Calculated properties

## Ta3V2C5 (space group I4/mmm), (110) surface, 4.3 Å film
DFT-HSE06 results
remark: doubtful: it includes the strain energy of another functional's geometry
surface energy per unit area: 1.73 J m-2

## WMoSi2 (space group P4mm), (110) surface, 6.7 Å film
DFT-HSE06 results
remark: doubtful: it includes the strain energy of another functional's geometry
surface energy per unit area: 2.43 J m-2